Simulation summary

PBEsol gives YB$_2$C$_2$ [I4/mcm] a density of states within about 0.4 eV of the Fermi energy of 0.176 states/eV per atom.